Pd on Zr's site in ZrSiO4 in I41/amd was studied in r2SCAN with HSE06 band edges (remark: less sure for a partly filled d or f shell; the host's gap may be too narrow), where its transition level above valence band (0/-1) equals 2.03 eV, its transition level below conduction band (0/-1) equals 4.42 eV, its transition level above valence band (-1/-2) equals 3.13 eV and its transition level below conduction band (-1/-2) equals 3.31 eV.
Cd incorporated on the Zr sublattice in m-ZrO2 (net spin 1 μB at charge -1 and 0 μB at charge -2) was studied in r²SCAN (remark: one charge is never the lowest (negative U); this method missed its lab check), where its transition level above valence band (-1/-2) equals 0.44 eV and its transition level below conduction band (-1/-2) equals 3.71 eV.
H on P's site in InAl3P4 in P-43m (an ordered alloy) was studied in HSE06 (remark: a charge may not be stable; the host's gap may be too narrow), where its transition level above valence band (0/-1) equals 2.12 eV, its transition level below conduction band (0/-1) equals 0.28 eV, its transition level above valence band (-1/-2) equals 2.30 eV and its transition level below conduction band (-1/-2) equals 0.11 eV.
The complex formed by antisite Zn on the Ga sublattice and a Ga monovacancy in ZnGaInO4 in P2/m, monoclinic (with its cations ordered, net spin 4 μB at charge +2 and 3 μB at charge +1) was studied in r²SCAN (remark: the same atoms are lower as another defect; one charge would lose its carrier to a band; depends on the cell's size; this method missed its lab check), where its transition level above valence band (+2/+1) equals -0.30 eV and its transition level below conduction band (+2/+1) equals 2.09 eV.
Within G₀W₀@r2SCAN + r2SCAN+rVV10 relaxation energies, Si on Cd's site in Mg3CdTe4 in P-43m (an ordered alloy) (remark: spin-orbit coupling matters here, and is left out; a charge may not be stable; the host's gap may be too narrow; not converged with the cell's size; not checked against measurements) is found to have a transition level above valence band (0/-1) of 3.18 eV.
Within DD-RSH-CAM, Ni incorporated on the Hf sublattice in 1T-HfS2 in P-3m1, trigonal (remark: less sure for a partly filled d or f shell; a charge may not be stable; this method missed its lab check) is found to have a transition level above valence band (0/-1) of 0.37 eV, a transition level below conduction band (0/-1) of 1.70 eV, a transition level above valence band (-1/-2) of 0.39 eV and a transition level below conduction band (-1/-2) of 1.68 eV.
The Ni interstitial in C-type Y2O3 was studied in DD-RSH-CAM (remark: a lower state may be missing; less sure for a partly filled d or f shell; the host's gap may be too wide; this method missed its lab check), where its transition level above valence band (+2/+1) equals 5.06 eV and its transition level below conduction band (+2/+1) equals 2.02 eV.
Within HSE06, N incorporated on the Te sublattice in rhombohedral GeTe (remark: spin-orbit coupling matters here, and is left out; this method missed its lab check) is found to have a transition level above valence band (-1/-3) of 0.42 eV and a transition level below conduction band (-1/-3) of 0.30 eV.
The Ar interstitial in Al7GaN8 in Cm, monoclinic (an ordered alloy) was studied in DD-RSH-CAM (remark: the carriers may be the host's own; a lower state may be missing; the guest may have taken a host atom's site; a charge may not be stable; this method missed its lab check), where its transition level above valence band (+3/+2) equals 1.68 eV and its transition level below conduction band (+3/+2) equals 4.31 eV.
Nb on In's site in free-standing monolayer InSe was studied in r2SCAN+rVV10 (remark: such values missed their lab check), where its transition level above valence band (+2/+1) equals -0.30 eV, its transition level below conduction band (+2/+1) equals 2.37 eV, its transition level relative to the vacuum level (+2/+1) equals -6.57 eV, its transition level above valence band (+1/0) equals 0.58 eV, its transition level below conduction band (+1/0) equals 1.49 eV and its transition level relative to the vacuum level (+1/0) equals -5.69 eV.
Within HSE06 on r2SCAN geometries, interstitial Ag in amorphous La2O3 (mean over cells' lowest sites) (remark: not checked against measurements; a learned potential made the glass) is found to have a transition level above valence band (+1/-1) of 2.90 eV.
Within r2SCAN with HSE06 band edges, Ba incorporated on the Nb sublattice in B-Nb2O5 in C2/c, monoclinic (remark: the host's gap is unsure; the carriers probably lie mostly on the host's atoms) is found to have a transition level above valence band (+3/+1) of 1.32 eV, a transition level below conduction band (+3/+1) of 2.75 eV, a transition level above valence band (+1/0) of 1.40 eV, a transition level below conduction band (+1/0) of 2.66 eV, a transition level above valence band (0/-1) of 1.80 eV and a transition level below conduction band (0/-1) of 2.26 eV.
The Ag interstitial in In4AsP3 in P-43m, cubic (an ordered alloy) was studied in r2SCAN+rVV10 with HSE06 band edges + a hydrogenic model with r2SCAN's band mass (remark: a lower state may be missing; less sure for a partly filled d or f shell), where its transition level above valence band (+1/0) equals 1.14 eV and its transition level below conduction band (+1/0) equals 0.01 eV.
Within HSE06, Ca on Al's site next to Hf on Al's site in alpha-Al2O3 in R-3c (in its lowest form at each charge) (remark: not checked against measurements) is found to have a transition level above valence band (+1/0) of 0.70 eV, a pressure coefficient of the transition level's height above the valence band (+1/0) of -4 meV/GPa and a pressure coefficient of the transition level's depth below the conduction band (+1/0) of 55 meV/GPa.
Sb incorporated on the Mg sublattice in Al2MgO4 spinel was studied in G₀W₀@r2SCAN + r2SCAN relaxation energies (remark: the host's gap may be too narrow; not converged with the cell's size; not checked against measurements), where its transition level above valence band (+2/+1) equals 3.43 eV, its transition level above valence band (+1/0) equals 6.34 eV and its transition level above valence band (0/-1) equals 7.05 eV.
Within HSE06, the complex formed by Be incorporated on the Al sublattice and an Al monovacancy in wurtzite AlN in P63mc, hexagonal (in its lowest form at each charge) (remark: the spin is unsure; its two charges lie on unlike sites or axes; not checked against measurements) is found to have a transition level above valence band (0/-1) of 1.51 eV, a pressure coefficient of the transition level's height above the valence band (0/-1) of -12 meV/GPa and a pressure coefficient of the transition level's depth below the conduction band (0/-1) of 56 meV/GPa.
Bi incorporated on the Al sublattice in AlIn3As4 in P-43m, cubic (an ordered alloy) was studied in r2SCAN+rVV10 with HSE06 band edges (remark: spin-orbit coupling matters here, and is left out), where its transition level above valence band (+1/0) equals 0.65 eV and its transition level below conduction band (+1/0) equals 0.39 eV.
Within HSE06, vanadium incorporated on the Ta sublattice in LiNbO3-type TaLiO3 (remark: a less sure level; less sure for a partly filled d or f shell; the host's gap is unsure; this method missed its lab check) is found to have a transition level above valence band (0/-1) of 2.93 eV, a transition level below conduction band (0/-1) of 2.50 eV, a transition level above valence band (-1/-2) of 3.44 eV, a transition level below conduction band (-1/-2) of 1.98 eV, a transition level above valence band (-2/-3) of 4.82 eV and a transition level below conduction band (-2/-3) of 0.61 eV.
Pt on C's site in C in Fd-3m (in its lowest form at each charge) was studied in r²SCAN (remark: the spin is unsure), where its transition level above valence band (0/-1) equals 3.22 eV, its pressure coefficient of the transition level's height above the valence band (0/-1) equals 5 meV/GPa and its pressure coefficient of the transition level's depth below the conduction band (0/-1) equals 0 meV/GPa.
substitutional Hf on the N site (Hf_N) in freestanding monolayer h-BN was studied in r2SCAN+rVV10 + SOC (remark: such values missed their lab check), where its transition level above valence band (+2/+1) equals -1.55 eV and its transition level relative to the vacuum level (+2/+1) equals -7.59 eV.
Within r2SCAN with HSE06 band edges, Ag incorporated on the Zr sublattice in ZrHfO4 in P21, monoclinic (an ordered alloy) (remark: less sure for a partly filled d or f shell; the host's gap may be too narrow) is found to have a transition level above valence band (-2/-3) of 2.94 eV and a transition level below conduction band (-2/-3) of 2.76 eV.
Pt incorporated on the Be sublattice in wurtzite BeO in P63mc, hexagonal was studied in r2SCAN with HSE06 band edges (remark: spin-orbit coupling matters here, and is left out; less sure for a partly filled d or f shell; the host's gap may be too narrow), where its transition level above valence band (+1/0) equals 3.55 eV, its transition level below conduction band (+1/0) equals 6.02 eV, its transition level above valence band (0/-1) equals 4.77 eV, its transition level below conduction band (0/-1) equals 4.79 eV, its transition level above valence band (-1/-2) equals 5.89 eV and its transition level below conduction band (-1/-2) equals 3.67 eV.
Within r2SCAN+rVV10 on r2SCAN geometries, interstitial Al in amorphous GeSe2 (mean over cells' lowest sites) (remark: not checked against measurements; a learned potential made the glass; the guest binds to a flaw of the glass in some cells; a charge between them is left out, as it didn't stay on the guest; inside a band) is found to have a transition level above valence band (+3/+1) of -0.47 eV.
Within DD-r2SCAN, a vacancy of C in 3C-SiC in F-43m (net spin 0 μB at charge +2 and 1 μB at charge +1) is found to have a transition level above valence band (+2/+1) of 1.85 eV and a transition level below conduction band (+2/+1) of 0.75 eV.